the gas-phase reaction NbCl5(CO) → NbCl5 + CO was studied in CCSD(T)//PBE0-D3(BJ) (remark: not checked against measurements), where its bond dissociation enthalpy, ΔH_298 equals 29.6 kJ mol⁻¹.

the isolated neutral S–Cr diatomic system (zero of energy at infinitely separated atoms, lowest electronic state obtained) was studied in scalar-relativistic r2SCAN (remark: not checked against measurements), where its interaction energy at a separation of 1.8 Å equals -2.387 eV and its interaction energy at a separation of 2 Å equals -3.313 eV.